Formula  Space group  Theory  Result
AgHg2InBr4  P1  r2SCAN+rVV10 shifted to the HSE06 gap  calculated energy difference ΔE (absorption onset minus band gap) 0.04 eV; photon energy at which the direct absorption coefficient reaches 10 μm⁻¹ 2.23 eV; linear absorption coefficient (direct transitions, 589 nm) 8.8 per μm; theoretical maximum power conversion efficiency of a 0.5 μm thick solar cell from direct absorption 30.2 %
CaAl12Si4O27  P-3  r²SCAN  elastic constant C11 421 GPa; elastic constant C12 140 GPa; elastic constant C13 121 GPa; elastic constant C33 418 GPa; elastic constant C44 137 GPa; elastic constant C14 -3.8 GPa
tetragonal Ca3LaPt4  P4/mmm, no. 123  r²SCAN  density of states at the Fermi level 0.31 per eV per atom
Co2FeGe  P4/mmm  r²SCAN  Im ε_inter at ħω = 3 eV 14; Im ε_inter at ħω = 5 eV 8.1
orthorhombic Sr3SnBi3  Pnma, no. 62  r2SCAN+rVV10  total DOS at the Fermi energy calculated with SOC 0.12 per eV per atom
triclinic C22H12F8N6NiO2  P-1, no. 2  HSE  calculated band gap E_g 2.87 eV
orthorhombic V2MnGe  Ama2, no. 40  r²SCAN  electron occupation of the 4p subshell per germanium atom 3.3; band center ε_4p − E_F of occupied Ge states -4.02 eV
monoclinic NiPt2Se6  C2/m, no. 12  r2SCAN+rVV10  elastic constant C46 6.7 GPa